Calculated properties

Compound, Space group, System, Theory, Remark, Result
CuNi4Co3, "P4mm, no. 99", -, GGA-PBEsol, -, single-crystal elastic constant C13 184.4 GPa; single-crystal elastic constant C33 299.9 GPa; single-crystal elastic constant C44 147.3 GPa; maximum local spin moment 1.724 μB; νH 0.300
Sr6SiSn2, "P-62m, no. 189", -, GGA-PBEsol, -, ΔHf -0.54 eV atom⁻¹
In2Ba3Sb4, "C2/m, no. 12", -, r²SCAN, -, calculated density 5.600 g/cc; average nearest-neighbor distance 3.114 Å; a-axis lattice constant 17.80 Å; unit cell dimension b 4.775 Å; cell length c 8.324 Å; angle β between the conventional lattice vectors a and c 108.8 degrees
Mo2NbTa, "P4/mmm, no. 123", "Zr at the Ta position (ZrTa), 1-in-8 replacement", r²SCAN, -, a-axis lattice constant 3.223 Å; cell length c 6.448 Å; average distance from the dopant site to its 8 nearest neighbors 2.824 Å; volume change per atom 0.574 %
Al2Cu3Co2, "R3m, no. 160", "(11-20) facet, 5.2 Å thick film", GGA-PBEsol, -, vacuum work function 4.28 eV
ZnSn3O4, "Amm2, no. 38", "two-dimensional structure, 2-layer slab", rVV10, -, directionally averaged hole effective mass (harmonic mean) 1.259 m_e
Cu3Ag4, "R3m, no. 160", -, r²SCAN, -, a-axis lattice constant 2.793 Å; cell length c 46.47 Å
Be4Sn4P4BiSb3, "P1, no. 1", -, HSE, -, BeSnPBi–BeSnPSb mixing energy (Cc endmembers as reference) 1.107 meV/atom
BiAgSF2, "Cmcm, no. 63", "(110) facet, 11.0 Å thick film", SevenNet-l3i5 (machine-learned potential), "doubtful: the cells may differ in a second way, such as a distortion that only some of them made, so their differences needn't come from the stated change", surface energy per unit area 0.21 J m-2
AgBC4P3N, "R3m, no. 160", -, PET-MAD-S 1.6 (machine-learned potential), doubtful: the cell and its end members may not have kept one structure, AgBC4N4–AgBC4P4 mixing energy (P-43m endmembers as reference) -29.25 meV/atom
Ni8Pt2Fe, "C2/m, no. 12", -, GGA-PBEsol, -, B0 235 GPa
Ag4GeSb3Te8, "R-3m, no. 166", -, HISS, -, density of states within about 0.4 eV of the Fermi energy 0.210 states/eV per atom
InSc2LuYN5, "C2, no. 5", -, OFR2, doubtful: it includes the strain energy of another functional's geometry, Y2Sc2InN5–Lu2Sc2InN5 mixing energy (C2 endmembers as reference) -0.889 meV/atom
wurtzite magnesium selenide, -, "P at the Se position (PSe), 1-in-24 replacement", MGGAC, -, total spin moment ms of the cell 0.994 μB; maximum local spin moment 0.314 μB
BiAu2Pt2Ba2AsSb2, "Pm, no. 6", -, MS0, -, ΔHf -0.79 eV atom⁻¹
CrRu5, Cm, "(010) surface, 5.3 Å film", HSE, -, vacuum work function 4.58 eV